Relaxed structures from a DFT study of Cl on Te's site in ZnTe (F-43m)

They can include metastable forms and reference structures, such as a clean host or a free molecule. Learned potentials proposed many of the starting structures, and made any amorphous part.

A periodic cell (1 Cl, 107 Te and 108 Zn atoms, charge -1), relaxed in HSE06:
216
Lattice="0 0 18.3418 0 18.3418 0 -18.3418 0 0" pbc="T T T"
Zn -3.061 3.009 0.03
Zn -15.239 3.101 -0.002
Zn -0.013 6.098 0.012
Zn -15.315 9.194 0
Zn -3.062 9.173 0.002
Zn -15.24 15.283 -0.002
Zn -9.149 15.288 0.003
Zn -3.34 15.627 0.345
Te -10.688 1.528 1.529
Te -4.564 1.463 1.523
Te -13.728 4.611 1.539
Te -7.623 4.568 1.53
Te -1.518 4.558 1.537
Te -16.818 7.64 1.527
Te -10.698 7.624 1.534
Te -4.581 7.635 1.529
Te -13.741 10.684 1.524
Te -7.688 10.651 1.537
Te -1.529 10.705 1.524
Te -4.708 13.647 1.536
Te -16.755 13.727 1.509
Te -10.694 13.752 1.524
Te -13.737 16.82 1.535
Te -7.606 16.801 1.516
Te -16.726 1.624 1.578
Cl -0.614 16.989 1.7
Zn -3.444 17.331 2.05
Zn -6.07 3.011 3.038
Zn -3.054 6.089 3.05
Zn -3.076 12.237 3.029
Zn -9.14 18.321 3.035
Zn -15.252 0.016 3.073
Zn -12.207 3.062 3.061
Zn -15.296 6.109 3.063
Zn -9.146 6.102 3.053
Zn -12.229 9.15 3.061
Zn -6.105 9.168 3.058
Zn -0.006 9.171 3.052
Zn -15.255 12.207 3.063
Zn -9.194 12.204 3.06
Zn -6.136 15.219 3.112
Zn -18.1 15.283 3.124
Zn -12.215 15.281 3.062
Zn -0.06 3.005 3.153
Te -1.628 1.383 4.438
Te -1.511 13.823 4.498
Te -4.569 16.804 4.52
Te -13.728 1.548 4.605
Te -7.633 1.518 4.576
Te -16.818 4.585 4.593
Te -10.683 4.591 4.592
Te -4.56 4.552 4.584
Te -13.766 7.639 4.594
Te -7.626 7.631 4.59
Te -1.527 7.636 4.58
Te -16.815 10.703 4.581
Te -10.712 10.677 4.598
Te -4.577 10.7 4.59
Te -7.695 13.719 4.616
Te -13.743 13.752 4.595
Te -10.688 16.814 4.585
Te -16.727 16.863 4.681
Zn -2.951 2.968 6.025
Zn -12.206 0.005 6.118
Zn -0.061 0.098 6.06
Zn -9.15 3.049 6.106
Zn -15.288 3.066 6.122
Zn -12.225 6.113 6.114
Zn -6.083 6.088 6.098
Zn 0 6.11 6.121
Zn -15.295 9.175 6.12
Zn -9.159 9.158 6.114
Zn -3.051 9.168 6.11
Zn -12.226 12.219 6.125
Zn -6.113 12.224 6.116
Zn -0.017 12.274 6.061
Zn -9.183 15.283 6.135
Zn -3.063 15.315 6.066
Zn -6.071 18.323 6.068
Zn -15.24 15.284 6.157
Te -16.818 1.536 7.642
Te -10.683 1.534 7.648
Te -4.56 1.527 7.608
Te -13.754 4.593 7.65
Te -7.627 4.581 7.638
Te -1.532 4.571 7.627
Te -10.697 7.64 7.646
Te -4.574 7.634 7.639
Te -7.636 10.688 7.648
Te -1.519 10.721 7.616
Te -16.819 13.758 7.636
Te -4.567 13.761 7.619
Te -7.623 16.814 7.625
Te -1.52 16.823 7.614
Te -16.821 7.65 7.652
Te -13.766 10.7 7.653
Te -10.71 13.749 7.663
Te -13.728 16.825 7.668
Zn -6.083 3.042 9.144
Zn -3.055 18.335 9.145
Zn -15.296 0.007 9.165
Zn -12.225 3.058 9.169
Zn 0 3.065 9.166
Zn -15.29 6.119 9.175
Zn -9.161 6.107 9.163
Zn -3.04 6.109 9.166
Zn -12.23 9.169 9.171
Zn -6.101 9.159 9.168
Zn -0.011 9.188 9.17
Zn -15.307 12.228 9.175
Zn -9.164 12.22 9.173
Zn -3.053 12.236 9.158
Zn -12.236 15.276 9.193
Zn -6.1 15.283 9.153
Zn -0.014 15.298 9.154
Zn -9.146 18.338 9.159
Te -13.766 1.537 10.696
Te -7.625 1.533 10.688
Te -1.528 1.524 10.692
Te -16.821 4.595 10.706
Te -10.697 4.589 10.697
Te -4.574 4.582 10.69
Te -13.762 7.648 10.705
Te -7.638 7.639 10.696
Te -1.532 7.658 10.714
Te -16.833 10.71 10.716
Te -10.704 10.698 10.701
Te -4.572 10.695 10.691
Te -7.628 13.75 10.689
Te -13.784 13.756 10.713
Te -1.529 13.762 10.696
Te -16.818 16.812 10.696
Te -10.698 16.819 10.681
Te -4.581 16.814 10.692
Zn -12.228 0.005 12.206
Zn -6.105 0.002 12.225
Zn -15.295 3.064 12.231
Zn -9.159 3.058 12.215
Zn -3.051 3.053 12.224
Zn -12.23 6.115 12.225
Zn -6.101 6.111 12.216
Zn -0.01 6.114 12.243
Zn -15.3 9.174 12.23
Zn -9.17 9.167 12.224
Zn -12.245 12.223 12.225
Zn -6.099 12.219 12.223
Zn -9.185 15.275 12.193
Zn -3.062 15.288 12.23
Zn -0.006 18.338 12.227
Zn -3.045 9.204 12.261
Zn -0.018 12.242 12.254
Zn -15.316 15.286 12.25
Te -10.711 1.541 13.734
Te -7.636 4.59 13.745
Te -7.637 10.691 13.748
Te -10.701 13.747 13.737
Te -13.74 16.809 13.74
Te -7.687 16.822 13.708
Te -16.815 1.524 13.759
Te -4.576 1.533 13.757
Te -13.766 4.596 13.756
Te -1.519 4.561 13.777
Te -10.704 7.644 13.755
Te -4.572 7.634 13.752
Te -16.833 7.66 13.766
Te -13.775 10.703 13.76
Te -1.557 10.763 13.819
Te -16.854 13.777 13.799
Te -4.585 13.751 13.755
Te -1.528 16.81 13.761
Zn -6.179 15.271 15.214
Zn -15.254 0.007 15.262
Zn -9.193 0.004 15.262
Zn -0.017 3.006 15.329
Zn -12.226 3.069 15.275
Zn -6.112 3.059 15.281
Zn -15.307 6.119 15.283
Zn -9.164 6.116 15.276
Zn -3.053 6.101 15.292
Zn -12.245 9.168 15.279
Zn -6.099 9.166 15.275
Zn -0.018 9.198 15.297
Zn -15.306 12.235 15.291
Zn -9.18 12.216 15.272
Zn -12.214 15.282 15.275
Zn -3.074 18.315 15.293
Zn -3.038 12.351 15.408
Zn -0.076 15.272 15.365
Te -4.704 16.821 16.704
Te -13.743 1.538 16.808
Te -7.693 1.558 16.777
Te -16.818 4.579 16.814
Te -10.708 4.605 16.806
Te -4.566 4.562 16.819
Te -7.628 7.632 16.807
Te -1.529 7.64 16.818
Te -13.783 7.656 16.813
Te -16.853 10.743 16.834
Te -10.701 10.68 16.804
Te -4.585 10.698 16.808
Te -13.735 13.745 16.802
Te -7.661 13.737 16.795
Te -16.754 16.794 16.784
Te -10.694 16.809 16.809
Te -1.509 1.442 16.879
Te -1.664 13.964 17.02
Zn -12.215 0.006 18.337
Zn -18.097 0.071 18.337
Zn -6.131 0.055 18.278
Zn -9.182 3.077 18.339
Zn -12.235 6.136 18.332
Zn -6.1 6.097 18.34
Zn -9.185 9.136 18.332
Zn -12.214 12.219 18.338
Zn -6.18 12.156 18.327
Zn -0.076 12.309 18.327

The perfect supercell (108 Te and 108 Zn atoms), relaxed in DD-r2SCAN:
216
Lattice="0 0 18.3418 0 18.3418 0 -18.3418 0 0" pbc="T T T"
Zn -12.228 0 0
Zn -6.114 0 0
Zn 0 0 0
Zn -15.285 3.057 0
Zn -9.171 3.057 0
Zn -3.057 3.057 0
Zn -12.228 6.114 0
Zn -6.114 6.114 0
Zn 0 6.114 0
Zn -15.285 9.171 0
Zn -9.171 9.171 0
Zn -3.057 9.171 0
Zn -12.228 12.228 0
Zn -6.114 12.228 0
Zn 0 12.228 0
Zn -15.285 15.285 0
Zn -9.171 15.285 0
Zn -3.057 15.285 0
Te -16.813 1.528 1.528
Te -10.699 1.528 1.528
Te -4.585 1.528 1.528
Te -13.756 4.585 1.528
Te -7.642 4.585 1.528
Te -1.528 4.585 1.528
Te -16.813 7.642 1.528
Te -10.699 7.642 1.528
Te -4.585 7.642 1.528
Te -13.756 10.699 1.528
Te -7.642 10.699 1.528
Te -1.528 10.699 1.528
Te -16.813 13.756 1.528
Te -10.699 13.756 1.528
Te -4.585 13.756 1.528
Te -13.756 16.813 1.528
Te -7.642 16.813 1.528
Te -1.528 16.813 1.528
Zn -15.285 0 3.057
Zn -9.171 0 3.057
Zn -3.057 0 3.057
Zn -12.228 3.057 3.057
Zn -6.114 3.057 3.057
Zn 0 3.057 3.057
Zn -15.285 6.114 3.057
Zn -9.171 6.114 3.057
Zn -3.057 6.114 3.057
Zn -12.228 9.171 3.057
Zn -6.114 9.171 3.057
Zn 0 9.171 3.057
Zn -15.285 12.228 3.057
Zn -9.171 12.228 3.057
Zn -3.057 12.228 3.057
Zn -12.228 15.285 3.057
Zn -6.114 15.285 3.057
Zn 0 15.285 3.057
Te -13.756 1.528 4.585
Te -7.642 1.528 4.585
Te -1.528 1.528 4.585
Te -16.813 4.585 4.585
Te -10.699 4.585 4.585
Te -4.585 4.585 4.585
Te -13.756 7.642 4.585
Te -7.642 7.642 4.585
Te -1.528 7.642 4.585
Te -16.813 10.699 4.585
Te -10.699 10.699 4.585
Te -4.585 10.699 4.585
Te -13.756 13.756 4.585
Te -7.642 13.756 4.585
Te -1.528 13.756 4.585
Te -16.813 16.813 4.585
Te -10.699 16.813 4.585
Te -4.585 16.813 4.585
Zn -12.228 0 6.114
Zn -6.114 0 6.114
Zn 0 0 6.114
Zn -15.285 3.057 6.114
Zn -9.171 3.057 6.114
Zn -3.057 3.057 6.114
Zn -12.228 6.114 6.114
Zn -6.114 6.114 6.114
Zn 0 6.114 6.114
Zn -15.285 9.171 6.114
Zn -9.171 9.171 6.114
Zn -3.057 9.171 6.114
Zn -12.228 12.228 6.114
Zn -6.114 12.228 6.114
Zn 0 12.228 6.114
Zn -15.285 15.285 6.114
Zn -9.171 15.285 6.114
Zn -3.057 15.285 6.114
Te -16.813 1.528 7.642
Te -10.699 1.528 7.642
Te -4.585 1.528 7.642
Te -13.756 4.585 7.642
Te -7.642 4.585 7.642
Te -1.528 4.585 7.642
Te -16.813 7.642 7.642
Te -10.699 7.642 7.642
Te -4.585 7.642 7.642
Te -13.756 10.699 7.642
Te -7.642 10.699 7.642
Te -1.528 10.699 7.642
Te -16.813 13.756 7.642
Te -10.699 13.756 7.642
Te -4.585 13.756 7.642
Te -13.756 16.813 7.642
Te -7.642 16.813 7.642
Te -1.528 16.813 7.642
Zn -15.285 0 9.171
Zn -9.171 0 9.171
Zn -3.057 0 9.171
Zn -12.228 3.057 9.171
Zn -6.114 3.057 9.171
Zn 0 3.057 9.171
Zn -15.285 6.114 9.171
Zn -9.171 6.114 9.171
Zn -3.057 6.114 9.171
Zn -12.228 9.171 9.171
Zn -6.114 9.171 9.171
Zn 0 9.171 9.171
Zn -15.285 12.228 9.171
Zn -9.171 12.228 9.171
Zn -3.057 12.228 9.171
Zn -12.228 15.285 9.171
Zn -6.114 15.285 9.171
Zn 0 15.285 9.171
Te -13.756 1.528 10.699
Te -7.642 1.528 10.699
Te -1.528 1.528 10.699
Te -16.813 4.585 10.699
Te -10.699 4.585 10.699
Te -4.585 4.585 10.699
Te -13.756 7.642 10.699
Te -7.642 7.642 10.699
Te -1.528 7.642 10.699
Te -16.813 10.699 10.699
Te -10.699 10.699 10.699
Te -4.585 10.699 10.699
Te -13.756 13.756 10.699
Te -7.642 13.756 10.699
Te -1.528 13.756 10.699
Te -16.813 16.813 10.699
Te -10.699 16.813 10.699
Te -4.585 16.813 10.699
Zn -12.228 0 12.228
Zn -6.114 0 12.228
Zn 0 0 12.228
Zn -15.285 3.057 12.228
Zn -9.171 3.057 12.228
Zn -3.057 3.057 12.228
Zn -12.228 6.114 12.228
Zn -6.114 6.114 12.228
Zn 0 6.114 12.228
Zn -15.285 9.171 12.228
Zn -9.171 9.171 12.228
Zn -3.057 9.171 12.228
Zn -12.228 12.228 12.228
Zn -6.114 12.228 12.228
Zn 0 12.228 12.228
Zn -15.285 15.285 12.228
Zn -9.171 15.285 12.228
Zn -3.057 15.285 12.228
Te -16.813 1.528 13.756
Te -10.699 1.528 13.756
Te -4.585 1.528 13.756
Te -13.756 4.585 13.756
Te -7.642 4.585 13.756
Te -1.528 4.585 13.756
Te -16.813 7.642 13.756
Te -10.699 7.642 13.756
Te -4.585 7.642 13.756
Te -13.756 10.699 13.756
Te -7.642 10.699 13.756
Te -1.528 10.699 13.756
Te -16.813 13.756 13.756
Te -10.699 13.756 13.756
Te -4.585 13.756 13.756
Te -13.756 16.813 13.756
Te -7.642 16.813 13.756
Te -1.528 16.813 13.756
Zn -15.285 0 15.285
Zn -9.171 0 15.285
Zn -3.057 0 15.285
Zn -12.228 3.057 15.285
Zn -6.114 3.057 15.285
Zn 0 3.057 15.285
Zn -15.285 6.114 15.285
Zn -9.171 6.114 15.285
Zn -3.057 6.114 15.285
Zn -12.228 9.171 15.285
Zn -6.114 9.171 15.285
Zn 0 9.171 15.285
Zn -15.285 12.228 15.285
Zn -9.171 12.228 15.285
Zn -3.057 12.228 15.285
Zn -12.228 15.285 15.285
Zn -6.114 15.285 15.285
Zn 0 15.285 15.285
Te -13.756 1.528 16.813
Te -7.642 1.528 16.813
Te -1.528 1.528 16.813
Te -16.813 4.585 16.813
Te -10.699 4.585 16.813
Te -4.585 4.585 16.813
Te -13.756 7.642 16.813
Te -7.642 7.642 16.813
Te -1.528 7.642 16.813
Te -16.813 10.699 16.813
Te -10.699 10.699 16.813
Te -4.585 10.699 16.813
Te -13.756 13.756 16.813
Te -7.642 13.756 16.813
Te -1.528 13.756 16.813
Te -16.813 16.813 16.813
Te -10.699 16.813 16.813
Te -4.585 16.813 16.813

The perfect supercell (108 Te and 108 Zn atoms), relaxed in HISS:
216
Lattice="0 0 18.3418 0 18.3418 0 -18.3418 0 0" pbc="T T T"
Zn -12.228 0 0
Zn -6.114 0 0
Zn 0 0 0
Zn -15.285 3.057 0
Zn -9.171 3.057 0
Zn -3.057 3.057 0
Zn -12.228 6.114 0
Zn -6.114 6.114 0
Zn 0 6.114 0
Zn -15.285 9.171 0
Zn -9.171 9.171 0
Zn -3.057 9.171 0
Zn -12.228 12.228 0
Zn -6.114 12.228 0
Zn 0 12.228 0
Zn -15.285 15.285 0
Zn -9.171 15.285 0
Zn -3.057 15.285 0
Te -16.813 1.528 1.528
Te -10.699 1.528 1.528
Te -4.585 1.528 1.528
Te -13.756 4.585 1.528
Te -7.642 4.585 1.528
Te -1.528 4.585 1.528
Te -16.813 7.642 1.528
Te -10.699 7.642 1.528
Te -4.585 7.642 1.528
Te -13.756 10.699 1.528
Te -7.642 10.699 1.528
Te -1.528 10.699 1.528
Te -16.813 13.756 1.528
Te -10.699 13.756 1.528
Te -4.585 13.756 1.528
Te -13.756 16.813 1.528
Te -7.642 16.813 1.528
Te -1.528 16.813 1.528
Zn -15.285 0 3.057
Zn -9.171 0 3.057
Zn -3.057 0 3.057
Zn -12.228 3.057 3.057
Zn -6.114 3.057 3.057
Zn 0 3.057 3.057
Zn -15.285 6.114 3.057
Zn -9.171 6.114 3.057
Zn -3.057 6.114 3.057
Zn -12.228 9.171 3.057
Zn -6.114 9.171 3.057
Zn 0 9.171 3.057
Zn -15.285 12.228 3.057
Zn -9.171 12.228 3.057
Zn -3.057 12.228 3.057
Zn -12.228 15.285 3.057
Zn -6.114 15.285 3.057
Zn 0 15.285 3.057
Te -13.756 1.528 4.585
Te -7.642 1.528 4.585
Te -1.528 1.528 4.585
Te -16.813 4.585 4.585
Te -10.699 4.585 4.585
Te -4.585 4.585 4.585
Te -13.756 7.642 4.585
Te -7.642 7.642 4.585
Te -1.528 7.642 4.585
Te -16.813 10.699 4.585
Te -10.699 10.699 4.585
Te -4.585 10.699 4.585
Te -13.756 13.756 4.585
Te -7.642 13.756 4.585
Te -1.528 13.756 4.585
Te -16.813 16.813 4.585
Te -10.699 16.813 4.585
Te -4.585 16.813 4.585
Zn -12.228 0 6.114
Zn -6.114 0 6.114
Zn 0 0 6.114
Zn -15.285 3.057 6.114
Zn -9.171 3.057 6.114
Zn -3.057 3.057 6.114
Zn -12.228 6.114 6.114
Zn -6.114 6.114 6.114
Zn 0 6.114 6.114
Zn -15.285 9.171 6.114
Zn -9.171 9.171 6.114
Zn -3.057 9.171 6.114
Zn -12.228 12.228 6.114
Zn -6.114 12.228 6.114
Zn 0 12.228 6.114
Zn -15.285 15.285 6.114
Zn -9.171 15.285 6.114
Zn -3.057 15.285 6.114
Te -16.813 1.528 7.642
Te -10.699 1.528 7.642
Te -4.585 1.528 7.642
Te -13.756 4.585 7.642
Te -7.642 4.585 7.642
Te -1.528 4.585 7.642
Te -16.813 7.642 7.642
Te -10.699 7.642 7.642
Te -4.585 7.642 7.642
Te -13.756 10.699 7.642
Te -7.642 10.699 7.642
Te -1.528 10.699 7.642
Te -16.813 13.756 7.642
Te -10.699 13.756 7.642
Te -4.585 13.756 7.642
Te -13.756 16.813 7.642
Te -7.642 16.813 7.642
Te -1.528 16.813 7.642
Zn -15.285 0 9.171
Zn -9.171 0 9.171
Zn -3.057 0 9.171
Zn -12.228 3.057 9.171
Zn -6.114 3.057 9.171
Zn 0 3.057 9.171
Zn -15.285 6.114 9.171
Zn -9.171 6.114 9.171
Zn -3.057 6.114 9.171
Zn -12.228 9.171 9.171
Zn -6.114 9.171 9.171
Zn 0 9.171 9.171
Zn -15.285 12.228 9.171
Zn -9.171 12.228 9.171
Zn -3.057 12.228 9.171
Zn -12.228 15.285 9.171
Zn -6.114 15.285 9.171
Zn 0 15.285 9.171
Te -13.756 1.528 10.699
Te -7.642 1.528 10.699
Te -1.528 1.528 10.699
Te -16.813 4.585 10.699
Te -10.699 4.585 10.699
Te -4.585 4.585 10.699
Te -13.756 7.642 10.699
Te -7.642 7.642 10.699
Te -1.528 7.642 10.699
Te -16.813 10.699 10.699
Te -10.699 10.699 10.699
Te -4.585 10.699 10.699
Te -13.756 13.756 10.699
Te -7.642 13.756 10.699
Te -1.528 13.756 10.699
Te -16.813 16.813 10.699
Te -10.699 16.813 10.699
Te -4.585 16.813 10.699
Zn -12.228 0 12.228
Zn -6.114 0 12.228
Zn 0 0 12.228
Zn -15.285 3.057 12.228
Zn -9.171 3.057 12.228
Zn -3.057 3.057 12.228
Zn -12.228 6.114 12.228
Zn -6.114 6.114 12.228
Zn 0 6.114 12.228
Zn -15.285 9.171 12.228
Zn -9.171 9.171 12.228
Zn -3.057 9.171 12.228
Zn -12.228 12.228 12.228
Zn -6.114 12.228 12.228
Zn 0 12.228 12.228
Zn -15.285 15.285 12.228
Zn -9.171 15.285 12.228
Zn -3.057 15.285 12.228
Te -16.813 1.528 13.756
Te -10.699 1.528 13.756
Te -4.585 1.528 13.756
Te -13.756 4.585 13.756
Te -7.642 4.585 13.756
Te -1.528 4.585 13.756
Te -16.813 7.642 13.756
Te -10.699 7.642 13.756
Te -4.585 7.642 13.756
Te -13.756 10.699 13.756
Te -7.642 10.699 13.756
Te -1.528 10.699 13.756
Te -16.813 13.756 13.756
Te -10.699 13.756 13.756
Te -4.585 13.756 13.756
Te -13.756 16.813 13.756
Te -7.642 16.813 13.756
Te -1.528 16.813 13.756
Zn -15.285 0 15.285
Zn -9.171 0 15.285
Zn -3.057 0 15.285
Zn -12.228 3.057 15.285
Zn -6.114 3.057 15.285
Zn 0 3.057 15.285
Zn -15.285 6.114 15.285
Zn -9.171 6.114 15.285
Zn -3.057 6.114 15.285
Zn -12.228 9.171 15.285
Zn -6.114 9.171 15.285
Zn 0 9.171 15.285
Zn -15.285 12.228 15.285
Zn -9.171 12.228 15.285
Zn -3.057 12.228 15.285
Zn -12.228 15.285 15.285
Zn -6.114 15.285 15.285
Zn 0 15.285 15.285
Te -13.756 1.528 16.813
Te -7.642 1.528 16.813
Te -1.528 1.528 16.813
Te -16.813 4.585 16.813
Te -10.699 4.585 16.813
Te -4.585 4.585 16.813
Te -13.756 7.642 16.813
Te -7.642 7.642 16.813
Te -1.528 7.642 16.813
Te -16.813 10.699 16.813
Te -10.699 10.699 16.813
Te -4.585 10.699 16.813
Te -13.756 13.756 16.813
Te -7.642 13.756 16.813
Te -1.528 13.756 16.813
Te -16.813 16.813 16.813
Te -10.699 16.813 16.813
Te -4.585 16.813 16.813

The perfect supercell (108 Te and 108 Zn atoms), relaxed in r2SCAN:
216
Lattice="0 0 18.3418 0 18.3418 0 -18.3418 0 0" pbc="T T T"
Zn -12.228 0 0
Zn -6.114 0 0
Zn 0 0 0
Zn -15.285 3.057 0
Zn -9.171 3.057 0
Zn -3.057 3.057 0
Zn -12.228 6.114 0
Zn -6.114 6.114 0
Zn 0 6.114 0
Zn -15.285 9.171 0
Zn -9.171 9.171 0
Zn -3.057 9.171 0
Zn -12.228 12.228 0
Zn -6.114 12.228 0
Zn 0 12.228 0
Zn -15.285 15.285 0
Zn -9.171 15.285 0
Zn -3.057 15.285 0
Te -16.813 1.528 1.528
Te -10.699 1.528 1.528
Te -4.585 1.528 1.528
Te -13.756 4.585 1.528
Te -7.642 4.585 1.528
Te -1.528 4.585 1.528
Te -16.813 7.642 1.528
Te -10.699 7.642 1.528
Te -4.585 7.642 1.528
Te -13.756 10.699 1.528
Te -7.642 10.699 1.528
Te -1.528 10.699 1.528
Te -16.813 13.756 1.528
Te -10.699 13.756 1.528
Te -4.585 13.756 1.528
Te -13.756 16.813 1.528
Te -7.642 16.813 1.528
Te -1.528 16.813 1.528
Zn -15.285 0 3.057
Zn -9.171 0 3.057
Zn -3.057 0 3.057
Zn -12.228 3.057 3.057
Zn -6.114 3.057 3.057
Zn 0 3.057 3.057
Zn -15.285 6.114 3.057
Zn -9.171 6.114 3.057
Zn -3.057 6.114 3.057
Zn -12.228 9.171 3.057
Zn -6.114 9.171 3.057
Zn 0 9.171 3.057
Zn -15.285 12.228 3.057
Zn -9.171 12.228 3.057
Zn -3.057 12.228 3.057
Zn -12.228 15.285 3.057
Zn -6.114 15.285 3.057
Zn 0 15.285 3.057
Te -13.756 1.528 4.585
Te -7.642 1.528 4.585
Te -1.528 1.528 4.585
Te -16.813 4.585 4.585
Te -10.699 4.585 4.585
Te -4.585 4.585 4.585
Te -13.756 7.642 4.585
Te -7.642 7.642 4.585
Te -1.528 7.642 4.585
Te -16.813 10.699 4.585
Te -10.699 10.699 4.585
Te -4.585 10.699 4.585
Te -13.756 13.756 4.585
Te -7.642 13.756 4.585
Te -1.528 13.756 4.585
Te -16.813 16.813 4.585
Te -10.699 16.813 4.585
Te -4.585 16.813 4.585
Zn -12.228 0 6.114
Zn -6.114 0 6.114
Zn 0 0 6.114
Zn -15.285 3.057 6.114
Zn -9.171 3.057 6.114
Zn -3.057 3.057 6.114
Zn -12.228 6.114 6.114
Zn -6.114 6.114 6.114
Zn 0 6.114 6.114
Zn -15.285 9.171 6.114
Zn -9.171 9.171 6.114
Zn -3.057 9.171 6.114
Zn -12.228 12.228 6.114
Zn -6.114 12.228 6.114
Zn 0 12.228 6.114
Zn -15.285 15.285 6.114
Zn -9.171 15.285 6.114
Zn -3.057 15.285 6.114
Te -16.813 1.528 7.642
Te -10.699 1.528 7.642
Te -4.585 1.528 7.642
Te -13.756 4.585 7.642
Te -7.642 4.585 7.642
Te -1.528 4.585 7.642
Te -16.813 7.642 7.642
Te -10.699 7.642 7.642
Te -4.585 7.642 7.642
Te -13.756 10.699 7.642
Te -7.642 10.699 7.642
Te -1.528 10.699 7.642
Te -16.813 13.756 7.642
Te -10.699 13.756 7.642
Te -4.585 13.756 7.642
Te -13.756 16.813 7.642
Te -7.642 16.813 7.642
Te -1.528 16.813 7.642
Zn -15.285 0 9.171
Zn -9.171 0 9.171
Zn -3.057 0 9.171
Zn -12.228 3.057 9.171
Zn -6.114 3.057 9.171
Zn 0 3.057 9.171
Zn -15.285 6.114 9.171
Zn -9.171 6.114 9.171
Zn -3.057 6.114 9.171
Zn -12.228 9.171 9.171
Zn -6.114 9.171 9.171
Zn 0 9.171 9.171
Zn -15.285 12.228 9.171
Zn -9.171 12.228 9.171
Zn -3.057 12.228 9.171
Zn -12.228 15.285 9.171
Zn -6.114 15.285 9.171
Zn 0 15.285 9.171
Te -13.756 1.528 10.699
Te -7.642 1.528 10.699
Te -1.528 1.528 10.699
Te -16.813 4.585 10.699
Te -10.699 4.585 10.699
Te -4.585 4.585 10.699
Te -13.756 7.642 10.699
Te -7.642 7.642 10.699
Te -1.528 7.642 10.699
Te -16.813 10.699 10.699
Te -10.699 10.699 10.699
Te -4.585 10.699 10.699
Te -13.756 13.756 10.699
Te -7.642 13.756 10.699
Te -1.528 13.756 10.699
Te -16.813 16.813 10.699
Te -10.699 16.813 10.699
Te -4.585 16.813 10.699
Zn -12.228 0 12.228
Zn -6.114 0 12.228
Zn 0 0 12.228
Zn -15.285 3.057 12.228
Zn -9.171 3.057 12.228
Zn -3.057 3.057 12.228
Zn -12.228 6.114 12.228
Zn -6.114 6.114 12.228
Zn 0 6.114 12.228
Zn -15.285 9.171 12.228
Zn -9.171 9.171 12.228
Zn -3.057 9.171 12.228
Zn -12.228 12.228 12.228
Zn -6.114 12.228 12.228
Zn 0 12.228 12.228
Zn -15.285 15.285 12.228
Zn -9.171 15.285 12.228
Zn -3.057 15.285 12.228
Te -16.813 1.528 13.756
Te -10.699 1.528 13.756
Te -4.585 1.528 13.756
Te -13.756 4.585 13.756
Te -7.642 4.585 13.756
Te -1.528 4.585 13.756
Te -16.813 7.642 13.756
Te -10.699 7.642 13.756
Te -4.585 7.642 13.756
Te -13.756 10.699 13.756
Te -7.642 10.699 13.756
Te -1.528 10.699 13.756
Te -16.813 13.756 13.756
Te -10.699 13.756 13.756
Te -4.585 13.756 13.756
Te -13.756 16.813 13.756
Te -7.642 16.813 13.756
Te -1.528 16.813 13.756
Zn -15.285 0 15.285
Zn -9.171 0 15.285
Zn -3.057 0 15.285
Zn -12.228 3.057 15.285
Zn -6.114 3.057 15.285
Zn 0 3.057 15.285
Zn -15.285 6.114 15.285
Zn -9.171 6.114 15.285
Zn -3.057 6.114 15.285
Zn -12.228 9.171 15.285
Zn -6.114 9.171 15.285
Zn 0 9.171 15.285
Zn -15.285 12.228 15.285
Zn -9.171 12.228 15.285
Zn -3.057 12.228 15.285
Zn -12.228 15.285 15.285
Zn -6.114 15.285 15.285
Zn 0 15.285 15.285
Te -13.756 1.528 16.813
Te -7.642 1.528 16.813
Te -1.528 1.528 16.813
Te -16.813 4.585 16.813
Te -10.699 4.585 16.813
Te -4.585 4.585 16.813
Te -13.756 7.642 16.813
Te -7.642 7.642 16.813
Te -1.528 7.642 16.813
Te -16.813 10.699 16.813
Te -10.699 10.699 16.813
Te -4.585 10.699 16.813
Te -13.756 13.756 16.813
Te -7.642 13.756 16.813
Te -1.528 13.756 16.813
Te -16.813 16.813 16.813
Te -10.699 16.813 16.813
Te -4.585 16.813 16.813
